Simulation summary

At the PBEsol level, a neutral Ar interstitial in NbSeO5 (P1) (28-atom cell) shows a calculated largest spacing between adjacent energy levels near the Fermi level of 2.457 eV and a calculated HOMO-LUMO energy gap ΔEHL of 2.457 eV.

According to HSE06+D3(BJ), a neutral Mo-on-W antisite in WMoAs2Br2 (P3m1) (24-atom cell) has a calculated largest spacing between adjacent energy levels near the Fermi level of 1.084 eV and a calculated HOMO-LUMO energy gap ΔEHL of 1.084 eV.

At the rev-vdW-DF2 level, geikielite (MgTiO3) (R-3) shows a calculated largest spacing between adjacent energy levels near the Fermi level of 3.616 eV and a calculated HOMO-LUMO energy gap ΔEHL of 3.616 eV. When MgTiO3 (R-3) is measured, the band gap is 3.7 eV (geikielite).

According to HSE06, a neutral Zn monovacancy (site 5 of 6) in Zn3CdS2Te2 (Cm, no. 8) (simulation box of 32 atoms) has a calculated largest spacing between adjacent energy levels near the Fermi level of 0.972 eV and a calculated HOMO-LUMO energy gap ΔEHL of 0.000 eV.

At the LDA level, neutral antisite Al on the Na sublattice in AlNaSe2 (I-42d, no. 122) (simulation box of 32 atoms) shows a calculated largest spacing between adjacent energy levels near the Fermi level of 0.909 eV and a calculated HOMO-LUMO energy gap ΔEHL of 0.909 eV.

At the HSE06 level, the neutral vanadium self-interstitial in V2BeO6 (C2, no. 5) (simulation box of 36 atoms) shows a calculated largest spacing between adjacent energy levels near the Fermi level of 2.292 eV, a calculated HOMO-LUMO energy gap ΔEHL of 2.292 eV and a total magnetic moment per cell of 5 μ_B.

At the HSE06 level, a neutral In vacancy in KInH (R-3m) (24-atom cell) shows a calculated largest spacing between adjacent energy levels near the Fermi level of 0.389 eV and a calculated HOMO-LUMO energy gap ΔEHL of 0.000 eV.

According to MS0, ZnSr2BaF8 (P2/m, no. 10) has a calculated largest spacing between adjacent energy levels near the Fermi level of 5.774 eV and a calculated HOMO-LUMO energy gap ΔEHL of 5.774 eV.

At the HSE06 level, Cd4SSe3 (Pmn21) shows a calculated largest spacing between adjacent energy levels near the Fermi level of 1.687 eV and a calculated HOMO-LUMO energy gap ΔEHL of 1.687 eV.

According to r2SCAN+rVV10, Sb at the P position (site 3 of 3) in AlIn5P3As3 (P1, no. 1) (1/6 substitution) has a calculated largest spacing between adjacent energy levels near the Fermi level of 0.614 eV and a calculated HOMO-LUMO energy gap ΔEHL of 0.614 eV.

According to LDA, P substituting for Sb (site 3 of 3) in Ga2AlAsSb2 (P2) (1 in 8) has a calculated largest spacing between adjacent energy levels near the Fermi level of 0.230 eV and a calculated HOMO-LUMO energy gap ΔEHL of 0.230 eV.

According to HSE06, Pt at the Al position (site 2 of 2) in CaAl2O4 (monocalcium aluminate) (P21/m, no. 11) (doped with 12.5% platinum) (remark: doubtful) has a calculated largest spacing between adjacent energy levels near the Fermi level of 2.581 eV.